Formula; Symmetry; System; Method; Remark; Surface energy σ [J/m2]
tetragonal SrNiGa3(100) surface; I4mm, #107; 8.5 Å film; HSE12s; doubtful: it includes the strain energy of another functional's geometry; 1.0
rhombohedral Co4PtNi2(11-20) surface; R3m, #160; 6.4 Å film; EAM (force field); -; 2.3
tetragonal Fe5Co3Pd2(110) surface; P4/mmm, #123; 7.7 Å film; HSE; doubtful: it includes the strain energy of another functional's geometry; 2.1
trigonal Te; P3121; (0001) surface, 15.9 Å film; BLYP; doubtful: it includes the strain energy of another functional's geometry; 0.3
orthorhombic HfPd8Al2(001) surface; Immm, #71; 6.1 Å film; HSE; doubtful: it includes the strain energy of another functional's geometry; 1.5
AgBr3; R-3m; (11-20) surface, 6.3 Å film; SCAN+rVV10; doubtful: it includes the strain energy of another functional's geometry; 0.2
perovskite rubidium copper trifluoride(100) surface; I4/mcm, #140; 5.9 Å film; GGA-PBEsol; -; 0.3
rhombohedral BaSrPtGe(11-20) surface; R3m, #160; 6.6 Å film; SevenNet-l3i5 (machine-learned potential); -; 0.5
tetragonal LaPd2Sb2(100) surface; P4/nmm, #129; 7.0 Å film; r²SCAN; -; 0.8
tetragonal SrRh2Ga2(100) surface; P4/nmm, #129; 8.7 Å film; MACE-MPA-0 (machine-learned potential); -; 1.0
tetragonal LaPtPdAl2(100) surface; P4/nmm, #129; 8.7 Å film; r2SCAN+SOC; -; 1.3
trigonal Ba2Ag6In(10-10) surface; P-3m1, #164; 10.9 Å film; GGA-PBEsol; -; 0.6
monoclinic OsSbTe(110) surface; P21/c, #14; 8.9 Å film; optB88-vdW; doubtful: it includes the strain energy of another functional's geometry; 1.5
Pt5Al; Cmmm; (010) surface, 11.7 Å film; r2SCAN+SOC; -; 1.9
Ti3WAl2C2; P3m1; (11-20) surface, 7.5 Å film; r2SCAN+SOC; doubtful: it includes the strain energy of another functional's geometry; 2.7
MgAg3; P63/mmc; (0001) surface, 7.1 Å film; EAM (force field); -; 0.8